Computed values

| Compound | Symmetry | System | Method | Remark | Result | experimental value |
|---|---|---|---|---|---|---|
| Ga2NP | R3m | (11-20) surface, 7.0 Å film | DFT (PBEsol) | - | calculated lowest direct bandgap 1.060 eV | - |
| AuAg3 | P63/mmc | (0001) surface, 9.4 Å film | DFT (PBEsol) | - | workfunction 4.61 eV | - |
| Bi2 Ge1 Se4 | R3m, No. 160 | isolated sheet, 2 layers | rev-vdW-DF2 | doubtful: the k-mesh, or the interpolation on it, may be too coarse | workfunction 4.66 eV | - |
| Bi1 Sb1 Se1 Te2 | R3m, No. 160 | - | PET-MAD-S 1.6+D3(BJ) (machine-learned potential) | - | volume per atom 31.7 Å³ per atom | - |
| C5 W1 Zr4 | R3̄m, No. 166 | - | DFT (PBE) | - | a 3.275 angstrom; cell parameter along the c axis 40.15 angstrom | - |
| fluorite-type nickel disilicide(111) slab | - | 15.7 Å film | WC | - | electronic DOS in a window of about ±0.2 eV centered on the Fermi energy 0.328 states/eV per atom | - |
| ordered AlP₀.₇₅As₀.₂₅ | Cm, No. 8 | - | DFT (PBEsol) | - | a 12.95 angstrom; unit-cell parameter b 3.907 angstrom; cell parameter along the c axis 6.761 angstrom; ρ 2.719 g/cc; average nearest-neighbor distance 2.377 angstrom; conventional-cell β 100.1 degrees | - |
| WMoN2 | P3m1 | (11-20) surface, 4.4 Å film | DFT (r2SCAN) | - | workfunction 3.59 eV | - |
| ordered In₀.₅Al₀.₅As₀.₅Sb₀.₅ | R3m, No. 160 | neutral antimony-on-aluminum antisite (Sb_Al), 28-atom cell, from the pure elements | DFT (r2SCAN) | doubtful: it includes the strain energy of another functional's geometry | E_f 0.77 eV | - |
| C1 Ge2 Si2 Sn1(112̄0) slab | P3m1, No. 156 | 7.6 Å film | DFT (r2SCAN) | - | electron affinity 4.68 eV | - |
| C1 O4 Si1(110) slab | C222₁, No. 20 | 4.4 Å film | DFT (PBEsol) | - | surface energy σ 0.53 J m⁻² | - |
| Sc4Al3Cu | Im-3m | - | MACE-MPA-0 (machine-learned potential) | - | Hill-averaged shear modulus G_H 52.44 GPa; VRH Young's modulus 129.3 GPa; Γ-point frequency of the computational cell's topmost phonon branch 296.8 1/cm; Poisson's ratio (Voigt–Reuss–Hill average) 0.233 | - |
| ordered PbZr₀.₅Ti₀.₅O₃ | Amm2, No. 38 | - | MACE-MPA-0 (machine-learned potential) | - | ΔE_f -2.52 eV/atom | - |
| ordered Sn₀.₂Si₀.₈C | P3m1, No. 156 | boron atom occupying a carbon lattice site (B_C) (site 1 of 5), 20% B | DFT (PBE) | - | a 3.213 angstrom; cell parameter along the c axis 13.54 angstrom; average nearest-neighbor distance at the 4-coordinate dopant site 2.035 angstrom; volumetric strain based on volume per atom 4.149 % | - |
| In1 La1 Pt4 | I4̄m2, No. 119 | neutral vacancy on the lanthanum sublattice (V_La), under +1% of biaxial strain in the (001) plane, 24-atom cell, from the pure elements | DFT (PBEsol) | - | E_f 3.60 eV | - |
| Nb1 S1 Se3 W1 | P3m1, No. 156 | - | GFN1-xTB (tight binding) | doubtful: it relaxed to a cell whose proportions differ from the given one's by over 8% | electronic DOS in a window of about ±0.4 eV centered on the Fermi energy 0.557 states/eV per atom | - |
| anatase (titanium dioxide) | - | (110) surface plane, 6.7 Å film | hybrid DFT (HSE06) | - | ionization energy 7.49 eV | TiO2 (anatase, I41/amd): ionisation energy = 7.3 eV (valence band maximum relative to vacuum) |
| CsCl-type IrAl | - | gallium atom occupying an aluminum lattice site (Ga_Al), 1 in 16 | DFT (r2SCAN) | doubtful | energy of substitution 1.27 eV | - |
| ordered W₀.₇₅Mo₀.₂₅ | Cmmm, No. 65 | zirconium atom occupying a tungsten lattice site (Zr_W) (site 4 of 4), 16.7% Zr | DFT (PBEsol) | - | a 3.168 angstrom; unit-cell parameter b 4.527 angstrom; cell parameter along the c axis 18.01 angstrom; average nearest-neighbor distance at the 8-coordinate dopant site 2.826 angstrom; volumetric strain based on volume per atom 3.264 % | - |
| Co2 Hf1 Si2(100) slab | I4/mmm, No. 139 | 7.4 Å film | DFT (PBEsol) | - | surface energy σ 2.89 J m⁻² | - |
| hexagonal indium nitride(112̄0) slab | - | 7.1 Å film | HSEsol | - | electron affinity 4.72 eV | InN (P63mc): electron affinity = 5.7 eV |
| alpha-gallium germanium telluride | - | - | PBE+D3 | - | calculated HOMO-LUMO gap 0.191 eV | - |
| ordered Sn₀.₅Ge₀.₂₅Si₀.₂₅(112̄0) slab | R3m, No. 160 | 4.3 Å film, hydrogen-capped | DFT (PBEsol) | - | E_surf with the bulk solid and H₂ molecules as reference states 0.350 J m⁻² | - |
| Si6C5Ge | P1 | - | DFT (r2SCAN) | - | electronic DOS in a window of about ±0.4 eV centered on the Fermi energy 0.074 states/eV per atom | - |